Relaxed structures from a DFT study of these cases:
- C on O's site with added H near the interface of amorphous Al2O3 on amorphous InGa3Zn2O8
- C on O's site near the interface of amorphous Al2O3 on amorphous InGa3Zn2O8

They can include metastable forms and reference structures, such as a clean host or a free molecule. Learned potentials proposed many of the starting structures, and made any amorphous part.

A periodic cell (Al52CGa30In10O157Zn20, charge +3, net moment 1 μB), relaxed in r2SCAN:
270
Lattice="11 0 0 0 11 0 0 0 25.3497" pbc="T T T"
Ga 8.417 3.802 0.154
O 7.823 9.369 0.296
O 0.367 9.894 0.301
In 2.567 3.851 0.357
Zn 7.27 0.29 0.574
Zn 3.678 0.654 0.715
O 5.623 7.141 0.748
Ga 9.615 9.122 0.887
Ga 5.683 5.223 0.965
O 8.98 5.389 1.068
Ga 3.514 7.299 1.066
O 5.861 3.208 1.22
In 10.991 6.183 1.164
O 1.577 7.683 1.25
O 3.752 5.344 1.339
O 9.1 2.72 1.514
Zn 0.039 2.891 1.616
O 0.484 1.013 1.743
O 3.094 2.323 1.722
O 3.399 10.086 1.81
Zn 1.545 9.656 1.892
O 9.079 10.489 2.167
O 6.344 0.465 2.284
O 0.784 4.519 2.33
O 9.897 7.779 2.269
Zn 8.338 6.387 2.605
Ga 6.08 2.209 2.709
O 6.007 5.439 2.886
O 3.996 7.729 2.874
Ga 10.385 0.382 3.075
Zn 8.856 3.554 3.146
O 7.312 7.911 3.148
Zn 4.242 4.635 3.226
In 7.363 9.957 3.359
Ga 2.855 2.008 3.492
Ga 5.687 7.206 3.486
Ga 3.957 9.876 3.536
O 0.474 9.845 3.595
O 4.654 2.731 3.923
Ga 10.679 8.145 3.893
O 0.917 6.784 4.043
O 7.289 2.648 4.069
Ga 1.155 4.884 4.079
O 8.994 5.187 4.064
O 2.989 0.377 4.217
O 9.959 1.796 4.228
Zn 2.748 7.237 4.373
O 5.551 9.716 4.405
O 1.708 2.964 4.554
O 3.097 5.259 4.692
O 8.526 10.653 4.98
O 3.124 8.937 5.139
Zn 1.704 10.306 5.134
Ga 8.255 1.475 5.207
O 5.376 7.197 5.346
Ga 5.514 2.637 5.615
O 9.956 8.073 5.56
Zn 10.799 2.763 5.728
O 0.422 4.684 5.81
In 8.07 4.801 5.827
O 6.075 4.351 6.14
Ga 4.896 8.898 6.065
O 6.625 1.276 6.224
Zn 4.629 5.705 6.154
Zn 10.709 6.412 6.403
O 8.857 2.811 6.487
In 2.326 3.88 6.49
In 8.824 9.41 6.638
O 0.535 10.427 6.615
O 4.02 2.627 6.772
O 4.573 10.545 7.022
O 9.028 5.901 7.245
O 6.809 9.076 7.168
O 0.936 2.497 7.424
O 1.146 7.203 7.419
O 3.361 5.354 7.624
Ga 6.345 10.899 7.571
Zn 1.511 0.649 7.686
Ga 0.681 8.908 7.683
O 4.248 8.093 7.912
O 8.456 0.113 8.059
Ga 4.361 1.972 8.445
In 8.084 2.189 8.401
C 6.367 5.047 8.378
O 9.963 9.016 8.481
Ga 3.82 9.896 8.641
Zn 2.599 7.132 8.731
O 6.094 1.438 8.775
O 7.265 4.342 8.778
O 1.988 9.481 8.838
O 3.081 0.759 8.867
Ga 4.483 4.962 9.023
Zn 9.273 5.225 8.973
In 6.041 7.94 9.035
Ga 0.333 2.733 9.201
O 9.607 3.316 9.393
O 0.136 0.851 9.561
O 5.537 9.949 9.564
O 4.238 3.3 9.736
Ga 9.496 10.88 9.702
O 1.533 3.971 9.845
O 7.739 7.306 9.928
Ga 9.441 7.988 9.959
O 4.655 6.451 10.059
Zn 1.798 0.002 10.314
O 10.133 6.336 10.257
O 8.231 1.122 10.472
Zn 6.288 0.453 10.618
O 1.995 7.004 10.638
Ga 2.867 3.284 10.989
O 9.728 9.523 11.008
O 2.98 9.802 11.235
In 0.707 5.45 11.253
O 2.28 1.639 11.481
In 9.152 2.606 11.732
Zn 7.784 6.307 11.742
Ga 4.355 6.394 11.898
Ga 2.144 8.348 11.933
O 10.942 3.601 12.049
O 5.231 1.105 12.077
O 8.141 4.464 12.09
O 3.442 4.676 12.078
O 6.034 6.976 12.362
Zn 3.664 0.1 12.516
O 10.244 1.021 12.809
Ga 1.028 1.4 12.87
O 8.463 7.863 12.908
Ga 9.817 9.132 12.887
O 3.427 7.529 13.028
O 0.578 8.341 12.996
O 0.665 5.664 13.326
Ga 6.145 1.892 13.442
O 1.971 10.937 13.501
O 7.997 2.111 13.589
O 5.968 3.711 13.647
Ga 6.724 8.271 13.557
Zn 4.09 4.122 13.8
Al 7.81 4.119 13.813
O 6.544 10.073 13.764
Al 0.16 4.064 13.871
O 1.377 2.752 13.991
Al 0.707 7.09 14.308
O 9.708 10.029 14.475
Ga 9.414 0.938 14.609
O 9.512 4.007 14.561
O 7.497 5.639 14.761
Al 3.747 7.533 14.892
O 4.203 5.725 14.997
O 5.504 1.379 15.134
O 5.778 7.63 15.091
O 3.433 9.33 15.124
Al 2.052 10.457 15.182
O 2.093 6.846 15.309
O 10.332 7.295 15.342
Al 6.469 10.858 15.323
O 3.302 3.441 15.515
Al 5.883 5.804 15.621
Al 8.771 6.509 15.74
O 10.561 1.913 15.847
Al 1.51 2.515 15.8
O 0.837 4.299 15.785
Al 2.53 5.153 15.849
O 8.059 0.394 15.913
O 2.335 0.963 16.032
Al 9.979 9.002 15.995
O 8.285 8.238 16.083
O 0.719 9.646 16.05
Al 4.807 2.717 16.193
Al 9.834 3.564 16.368
O 5.852 4.142 16.469
O 5.785 9.814 16.537
Al 6.634 8.227 16.752
Al 4.124 9.376 16.779
O 9.042 5.184 16.914
O 8.148 2.876 16.95
O 4.101 7.648 17.001
O 6.75 6.383 17.169
Al 7.373 4.428 17.364
Al 8.041 1.22 17.491
O 2.648 5.303 17.591
O 4.384 1.962 17.683
O 2.957 10.215 17.662
O 1.627 2.586 17.75
Al 1.209 9.629 17.788
Al 2.761 1.043 17.923
O 10.274 9.13 18.102
O 10.407 3.479 18.181
Al 2.943 6.972 18.151
O 6.618 0.626 18.344
O 1.491 7.965 18.254
Al 1.308 4.338 18.373
O 9.453 0.829 18.485
Al 0.012 1.819 18.544
O 6.948 8.546 18.475
O 0.99 0.23 18.584
O 0.234 5.728 18.615
Al 7.356 6.845 18.936
Al 9.569 5.059 18.952
Al 10.853 7.437 18.972
O 7.609 4.785 19.083
O 9.102 6.867 19.074
Al 5.223 1.566 19.226
Al 6.485 10.074 19.391
Al 9.562 10.263 19.354
O 3.484 0.949 19.69
O 4.832 9.358 19.655
O 3.581 6.799 19.767
O 6.064 2.915 20.139
O 2.043 4.233 20.061
O 6.083 6.455 20.112
O 8.069 10.082 20.238
O 0.587 1.913 20.253
Al 1.106 0.163 20.482
Al 6.262 4.706 20.519
O 5.813 0.462 20.641
Al 5.02 7.839 20.643
O 2.216 9.745 20.603
O 9.891 4.702 20.68
O 0.278 7.505 20.698
Al 3.892 10.478 20.681
Al 3.07 5.501 20.822
O 10.556 10.338 20.782
Al 1.461 3.026 21.235
O 4.499 4.617 21.407
Al 6.683 1.814 21.471
Al 0.161 5.821 21.54
Al 1.843 8.146 21.531
O 6.35 8.596 21.654
O 8.367 2.313 21.947
O 1.919 6.255 21.917
O 3.704 8.182 21.899
Al 7.735 9.559 21.899
O 7.309 4.861 22.028
Al 8.976 4.153 22.111
O 1.131 0.409 22.293
O 2.821 2.441 22.267
O 0.579 3.998 22.367
O 4.039 10.918 22.503
Al 10.758 10.167 22.593
Al 4.262 3.387 22.652
O 9.228 9.046 22.732
O 9.936 6.001 22.823
O 7.245 0.076 22.886
O 5.737 2.429 22.853
Al 2.613 0.816 23.049
O 0.962 8.83 23.057
Al 6.702 5.763 23.429
Al 8.589 1.357 23.456
O 5.126 6.379 23.488
Al 9.37 7.458 23.544
Al 4.313 7.889 23.494
Al 5.507 10.773 23.507
O 10.084 0.466 23.905
O 9.395 3.681 23.89
Al 0.145 3.989 24.025
O 7.699 7.105 24.062
O 5.462 9.131 24.184
O 4.169 3.48 24.429
O 2.254 0.56 24.728
Al 5.822 2.613 24.75
O 3.01 7.954 24.694
O 7.619 1.95 24.841
O 6.747 4.554 24.802
Al 1.196 8.38 24.79
O 5.308 0.819 24.958
O 0.671 2.613 25.046
O 1.044 5.166 24.983
O 10.383 7.724 24.992
Al 6.659 8.164 25.065
Al 0.522 0.745 25.212

A periodic cell (Al52CGa30In10O157Zn20, charge +4), relaxed in r2SCAN:
270
Lattice="11 0 0 0 11 0 0 0 25.3497" pbc="T T T"
Ga 8.422 3.797 0.139
In 2.581 3.864 0.338
O 7.812 9.365 0.325
O 0.374 9.892 0.302
Zn 7.249 0.292 0.563
Zn 3.683 0.647 0.712
O 5.636 7.148 0.769
Ga 9.62 9.125 0.884
Ga 5.697 5.23 0.975
O 8.977 5.384 1.063
In 10.985 6.188 1.145
Ga 3.524 7.306 1.076
O 5.877 3.221 1.225
O 3.763 5.35 1.338
O 1.582 7.676 1.257
O 9.137 2.707 1.478
Zn 0.074 2.892 1.589
O 0.519 1.015 1.734
O 3.111 2.333 1.707
O 3.415 10.071 1.804
Zn 1.558 9.646 1.887
O 9.097 10.482 2.17
O 6.364 0.483 2.3
O 0.78 4.534 2.318
O 9.901 7.782 2.281
Zn 8.338 6.393 2.584
Ga 6.1 2.231 2.716
O 6.005 5.439 2.915
O 4.001 7.725 2.902
Ga 10.411 0.381 3.05
Zn 8.909 3.548 3.1
Zn 4.231 4.641 3.218
O 7.333 7.884 3.23
In 7.366 9.942 3.33
Ga 2.862 1.995 3.465
Ga 5.689 7.2 3.534
Ga 3.969 9.85 3.531
O 0.493 9.85 3.595
O 4.661 2.734 3.926
Ga 10.678 8.168 3.904
O 9.046 5.184 4.028
O 7.327 2.686 4.066
Ga 1.123 4.915 4.056
O 0.911 6.81 4.099
O 3.03 0.375 4.206
O 9.964 1.774 4.206
Zn 2.763 7.229 4.415
O 5.561 9.679 4.404
O 1.684 2.931 4.523
O 3.076 5.242 4.681
O 8.499 10.629 4.978
Zn 1.728 10.332 5.12
Ga 8.266 1.454 5.175
O 3.126 8.938 5.173
O 5.344 7.179 5.402
Ga 5.487 2.611 5.621
O 10.001 8.126 5.616
Zn 10.817 2.743 5.702
In 8.065 4.701 5.719
O 0.395 4.677 5.781
Ga 4.904 8.912 6.085
O 6.63 1.281 6.203
O 6.093 4.299 6.198
Zn 4.682 5.677 6.253
In 2.342 3.866 6.379
Zn 10.677 6.396 6.366
O 8.9 2.775 6.452
In 8.716 9.383 6.632
O 0.533 10.524 6.578
O 4 2.602 6.769
O 4.553 10.574 7.017
O 8.928 5.849 7.195
O 6.729 9.093 7.209
O 0.976 2.573 7.462
O 1.026 7.23 7.493
O 3.312 5.32 7.562
Ga 0.581 8.969 7.581
Ga 6.324 10.944 7.561
Zn 1.513 0.71 7.673
O 4.194 8.139 8.002
O 8.409 0.14 8.051
In 8.115 2.219 8.365
C 6.886 4.28 8.417
Ga 4.342 2.047 8.475
O 9.905 9.082 8.473
Ga 3.796 9.985 8.637
O 6.07 1.475 8.771
O 6.359 5.202 8.802
Zn 2.46 7.447 8.803
O 1.932 9.524 8.768
O 3.064 0.808 8.888
Zn 9.402 5.3 8.887
Ga 0.393 2.823 9.226
In 5.902 7.986 9.213
O 9.649 3.42 9.347
Ga 3.564 5.012 9.308
O 0.119 0.929 9.559
O 5.47 10.01 9.632
Ga 9.483 10.924 9.677
O 4.231 3.358 9.787
O 1.712 4.098 9.883
O 7.684 7.36 9.91
Ga 9.38 8.055 9.956
O 4.452 6.396 10.104
O 10.068 6.392 10.269
Zn 1.738 10.988 10.29
O 8.234 1.204 10.437
Zn 6.267 0.54 10.608
O 1.878 7.062 10.655
O 9.713 9.577 11.006
Ga 2.941 3.185 11.16
O 2.929 9.791 11.209
In 0.636 5.508 11.295
O 2.223 1.589 11.486
In 9.164 2.62 11.748
Zn 7.8 6.329 11.731
O 10.977 3.614 11.988
Ga 4.358 6.386 11.96
Ga 2.114 8.365 11.986
O 5.174 1.164 12.07
O 8.156 4.485 12.079
O 3.428 4.664 12.147
O 6.03 7.043 12.287
Zn 3.674 0.046 12.505
O 10.234 1.028 12.814
Ga 1.021 1.335 12.917
O 8.446 7.896 12.884
Ga 9.804 9.159 12.892
O 3.412 7.534 13.048
O 0.547 8.34 13.025
Ga 6.133 1.903 13.444
O 0.625 5.672 13.35
O 1.983 10.885 13.513
O 7.985 2.107 13.57
O 5.981 3.729 13.623
Ga 6.714 8.3 13.55
O 6.503 10.103 13.749
Al 7.814 4.134 13.804
Al 0.172 4.054 13.881
Zn 4.118 4.116 13.856
O 1.386 2.735 13.973
Al 0.681 7.094 14.346
O 9.512 3.975 14.536
O 9.703 10.042 14.484
Ga 9.394 0.944 14.62
O 7.502 5.654 14.745
Al 3.743 7.537 14.922
O 4.207 5.733 15.007
O 5.492 1.397 15.134
O 5.777 7.637 15.073
O 3.442 9.328 15.142
Al 2.062 10.446 15.211
O 2.087 6.843 15.316
Al 6.449 10.87 15.324
O 10.313 7.298 15.38
O 3.299 3.443 15.53
Al 5.892 5.814 15.621
O 10.562 1.911 15.837
Al 1.507 2.513 15.802
O 0.837 4.294 15.757
Al 8.742 6.526 15.774
O 8.041 0.398 15.911
Al 2.521 5.154 15.856
O 2.337 0.967 16.028
Al 9.973 9.014 16.014
O 8.271 8.269 16.075
O 0.717 9.643 16.055
Al 4.802 2.72 16.215
Al 9.823 3.553 16.365
O 5.853 4.148 16.463
O 5.778 9.819 16.537
Al 6.634 8.243 16.757
Al 4.126 9.374 16.805
O 8.14 2.863 16.944
O 9.035 5.168 16.899
O 4.103 7.642 17.001
O 6.773 6.396 17.149
Al 7.374 4.413 17.366
Al 8.029 1.212 17.498
O 2.643 5.3 17.593
O 4.376 1.963 17.697
O 1.62 2.589 17.748
O 2.943 10.218 17.658
Al 1.199 9.627 17.798
Al 2.752 1.044 17.934
O 10.271 9.131 18.1
O 10.396 3.473 18.175
Al 2.94 6.967 18.157
O 6.608 0.62 18.348
O 1.488 7.961 18.253
Al 1.315 4.333 18.39
O 9.449 0.826 18.481
O 6.944 8.545 18.48
O 0.985 0.234 18.584
Al 0.004 1.819 18.551
O 0.235 5.718 18.614
Al 7.357 6.845 18.938
Al 9.569 5.051 18.953
Al 10.854 7.428 18.972
O 7.606 4.784 19.079
O 9.104 6.861 19.054
Al 5.217 1.56 19.238
Al 6.48 10.07 19.407
Al 9.562 10.263 19.357
O 4.821 9.355 19.641
O 3.475 0.942 19.697
O 3.582 6.795 19.768
O 6.064 2.91 20.142
O 2.055 4.228 20.064
O 6.083 6.451 20.108
O 8.07 10.085 20.239
O 0.587 1.916 20.254
Al 1.107 0.165 20.484
Al 6.259 4.703 20.522
O 5.81 0.455 20.645
Al 5.018 7.838 20.637
O 2.208 9.739 20.599
O 9.888 4.703 20.681
O 0.273 7.499 20.698
Al 3.885 10.467 20.684
Al 3.074 5.501 20.83
O 10.557 10.339 20.782
Al 1.469 3.022 21.237
O 4.505 4.619 21.413
Al 6.688 1.806 21.472
Al 0.163 5.817 21.545
Al 1.839 8.143 21.53
O 6.349 8.605 21.635
O 8.37 2.31 21.941
O 1.921 6.258 21.918
O 3.705 8.186 21.895
Al 7.738 9.56 21.901
O 7.309 4.861 22.028
Al 8.972 4.144 22.106
O 1.134 0.41 22.294
O 2.827 2.438 22.269
O 0.589 4.004 22.359
O 4.04 10.913 22.502
Al 4.27 3.381 22.649
Al 10.759 10.166 22.593
O 9.229 9.046 22.734
O 9.943 5.998 22.832
O 7.25 0.077 22.886
O 5.741 2.42 22.853
Al 2.617 0.814 23.048
O 0.963 8.828 23.057
Al 6.704 5.766 23.428
Al 8.598 1.361 23.456
O 5.132 6.392 23.5
Al 9.373 7.458 23.542
Al 4.312 7.897 23.493
Al 5.511 10.778 23.503
O 10.089 0.464 23.907
O 9.402 3.668 23.879
Al 0.151 3.989 24.014
O 7.702 7.109 24.061
O 5.468 9.135 24.18
O 4.182 3.483 24.425
O 2.265 0.548 24.726
Al 5.83 2.619 24.749
O 3.017 7.962 24.702
O 7.621 1.955 24.837
O 6.752 4.558 24.8
Al 1.204 8.384 24.789
O 5.318 0.819 24.963
O 0.694 2.612 25.027
O 1.047 5.167 24.977
O 10.382 7.729 24.996
Al 6.657 8.164 25.063
Al 0.534 0.742 25.201

A periodic cell (Al52CGa30In10O157Zn20, charge +4), relaxed in r2SCAN:
270
Lattice="11 0 0 0 11 0 0 0 25.3497" pbc="T T T"
Ga 8.377 3.793 0.147
O 7.769 9.331 0.316
O 0.354 9.869 0.262
In 2.524 3.818 0.39
Zn 7.269 0.293 0.537
Zn 3.678 0.624 0.72
O 5.614 7.096 0.738
Ga 9.592 9.11 0.821
Ga 5.645 5.188 0.993
Ga 3.546 7.272 1.02
O 8.95 5.357 1.112
O 5.85 3.199 1.228
In 10.97 6.17 1.209
O 3.72 5.327 1.348
O 1.583 7.671 1.263
O 9.007 2.677 1.519
Zn 10.945 2.841 1.573
O 0.469 0.982 1.707
O 3.098 2.287 1.761
Zn 1.519 9.669 1.855
O 3.366 10.101 1.872
O 9.054 10.5 2.078
O 9.78 7.798 2.235
O 6.366 0.457 2.257
O 0.758 4.417 2.288
Zn 8.262 6.375 2.606
Ga 6.041 2.176 2.695
O 4.051 7.731 2.844
O 5.934 5.382 2.948
Ga 10.345 0.365 3.023
Zn 8.774 3.523 3.136
In 7.38 9.891 3.247
Zn 4.163 4.599 3.268
O 7.258 7.826 3.361
Ga 2.848 1.911 3.516
O 0.409 9.83 3.553
Ga 3.896 9.78 3.599
Ga 5.624 7.083 3.667
O 0.74 6.703 3.815
Ga 10.59 8.139 3.847
O 4.638 2.689 3.945
Zn 2.549 7.212 3.946
Ga 1.056 4.826 4.034
O 8.943 5.136 4.043
O 9.95 1.795 4.16
O 7.194 2.585 4.171
O 2.987 0.311 4.321
O 5.572 9.794 4.34
O 1.706 2.876 4.597
O 2.901 5.27 4.577
O 8.584 10.609 4.886
O 2.939 8.76 5.066
Zn 1.62 10.212 5.099
Ga 8.316 1.414 5.205
Ga 5.633 2.5 5.548
O 5.204 7.212 5.517
O 10.096 8.066 5.589
Zn 10.973 2.605 5.683
O 0.354 4.674 5.771
In 8.618 4.707 5.968
Ga 5.498 8.982 5.996
O 6.753 1.244 6.35
In 2.454 3.952 6.379
O 6.441 4.301 6.413
O 9.069 2.661 6.496
Zn 10.898 6.466 6.495
Zn 3.469 7.136 6.482
In 9.021 9.493 6.618
O 0.539 10.476 6.645
O 4.189 2.692 6.731
O 4.733 10.352 7.05
O 7.029 9.127 7.064
O 1.478 7.333 7.263
O 1.067 2.569 7.44
O 9.271 5.93 7.407
O 3.219 5.449 7.634
Zn 1.537 0.711 7.696
C 6.277 4.479 7.687
Ga 0.777 8.959 7.7
Ga 6.482 10.805 7.78
O 8.552 0.09 8.163
O 4.238 7.968 8.343
Ga 4.425 1.933 8.392
In 8.135 2.192 8.398
O 10.071 8.9 8.418
O 7.249 4.236 8.464
Ga 3.881 9.805 8.641
Ga 4.614 4.918 8.702
O 3.18 0.669 8.78
O 6.137 1.413 8.834
O 2.002 9.457 8.944
Zn 2.522 7.074 8.979
Ga 0.338 2.826 9.171
Zn 9.109 5.313 9.199
O 9.599 3.368 9.444
O 0.183 0.915 9.559
O 4.21 3.317 9.575
O 5.711 9.951 9.589
In 5.939 7.862 9.791
Ga 9.546 10.975 9.818
O 1.528 4.024 9.885
O 7.88 7.113 9.899
Ga 9.521 7.982 9.925
O 4.894 6.037 10.102
O 10.406 6.421 10.181
Zn 1.891 0.029 10.301
O 8.248 1.173 10.526
Zn 6.32 0.526 10.691
Ga 2.934 3.29 10.9
O 2.294 6.936 10.873
O 9.733 9.523 10.991
In 0.762 5.421 11.34
O 3.082 9.815 11.27
O 2.311 1.656 11.447
In 9.162 2.659 11.748
Ga 4.107 6.364 11.78
Zn 7.745 6.364 11.841
O 5.897 7.37 12.004
O 5.209 1.214 12.075
O 10.955 3.596 12.108
O 8.164 4.542 12.103
O 3.369 4.62 12.113
Ga 2.205 8.46 12.098
Zn 3.675 0.182 12.546
O 10.244 1.026 12.788
Ga 1.025 1.45 12.831
O 8.375 7.945 12.893
Ga 9.8 9.151 12.889
O 0.571 8.346 13.012
O 3.448 7.515 13.11
O 0.659 5.676 13.381
Ga 6.142 1.958 13.453
Ga 6.617 8.405 13.477
O 1.954 10.95 13.471
O 7.996 2.159 13.58
O 5.976 3.781 13.637
O 6.489 10.198 13.722
Zn 4.08 4.128 13.819
Al 7.825 4.15 13.822
Al 0.17 4.067 13.929
O 1.386 2.746 14.01
Al 0.697 7.105 14.357
O 9.696 10.049 14.469
Ga 9.419 0.959 14.603
O 9.507 4.015 14.578
O 7.498 5.69 14.72
Al 3.746 7.539 14.939
O 4.196 5.731 15.024
O 5.765 7.654 15.002
O 5.497 1.438 15.137
O 3.403 9.35 15.12
Al 2.028 10.482 15.167
Al 6.453 10.917 15.318
O 2.082 6.859 15.353
O 10.301 7.32 15.352
O 3.295 3.454 15.532
Al 5.889 5.818 15.594
O 10.553 1.923 15.846
Al 1.508 2.517 15.815
O 0.835 4.303 15.795
Al 8.732 6.549 15.767
O 8.052 0.419 15.9
Al 2.528 5.16 15.865
O 2.334 0.968 16.035
Al 9.962 9.032 16.007
O 0.705 9.669 16.044
O 8.268 8.289 16.081
Al 4.796 2.747 16.216
Al 9.815 3.568 16.381
O 5.857 4.165 16.459
O 5.765 9.836 16.493
Al 6.62 8.264 16.734
Al 4.107 9.412 16.769
O 9.016 5.192 16.905
O 8.136 2.878 16.959
O 4.108 7.676 16.979
O 6.752 6.426 17.122
Al 7.364 4.426 17.368
Al 8.031 1.223 17.494
O 2.648 5.312 17.604
O 4.371 1.98 17.695
O 2.949 10.229 17.679
O 1.615 2.594 17.757
Al 1.2 9.646 17.786
Al 2.75 1.054 17.939
Al 2.941 6.99 18.139
O 10.265 9.145 18.092
O 10.391 3.486 18.18
O 1.484 7.978 18.238
O 6.6 0.629 18.331
Al 1.296 4.349 18.374
O 9.439 0.832 18.49
O 6.92 8.569 18.46
O 0.977 0.243 18.588
Al 10.996 1.828 18.555
O 0.218 5.738 18.591
Al 9.553 5.076 18.943
Al 7.341 6.87 18.921
O 9.089 6.887 19.049
Al 10.845 7.447 18.954
O 7.588 4.816 19.073
Al 5.213 1.578 19.233
Al 6.473 10.094 19.396
Al 9.547 10.264 19.356
O 3.477 0.958 19.699
O 4.823 9.376 19.66
O 3.571 6.813 19.757
O 6.052 2.942 20.123
O 2.019 4.245 20.062
O 6.072 6.477 20.101
O 8.056 10.067 20.238
O 0.569 1.917 20.264
Al 1.084 0.169 20.49
Al 6.245 4.729 20.515
O 5.826 0.488 20.641
Al 5.007 7.853 20.639
O 2.191 9.75 20.594
O 9.877 4.709 20.664
O 0.264 7.506 20.68
Al 3.863 10.478 20.68
Al 3.056 5.512 20.811
O 10.537 10.34 20.786
Al 1.442 3.036 21.239
O 4.48 4.629 21.407
Al 6.667 1.857 21.462
Al 0.15 5.822 21.522
Al 1.823 8.146 21.517
O 6.322 8.605 21.673
O 8.354 2.323 21.948
O 1.904 6.26 21.909
O 3.681 8.192 21.883
Al 7.721 9.553 21.903
O 7.295 4.865 22.022
Al 8.973 4.176 22.114
O 1.119 0.4 22.305
O 2.799 2.449 22.271
O 0.551 4.005 22.366
O 4.027 10.92 22.493
Al 10.743 10.154 22.593
Al 4.233 3.405 22.661
O 9.212 9.034 22.738
O 5.713 2.45 22.847
O 9.914 5.992 22.799
O 7.237 0.056 22.905
Al 2.606 0.821 23.049
O 0.944 8.812 23.047
Al 8.566 1.342 23.439
Al 6.679 5.747 23.429
O 5.111 6.384 23.477
Al 9.353 7.44 23.534
Al 4.292 7.888 23.471
Al 5.494 10.759 23.498
O 10.061 0.455 23.9
O 9.376 3.706 23.903
Al 0.128 4.002 24.028
O 7.686 7.083 24.059
O 5.425 9.121 24.192
O 4.135 3.471 24.445
O 2.254 0.557 24.73
Al 5.797 2.609 24.737
O 2.994 7.934 24.679
O 7.597 1.952 24.816
O 6.711 4.543 24.806
Al 1.181 8.346 24.774
O 5.291 0.813 24.948
O 0.65 2.604 25.029
O 1.018 5.168 25.006
O 10.371 7.69 24.986
Al 6.624 8.132 25.043
Al 0.513 0.73 25.179
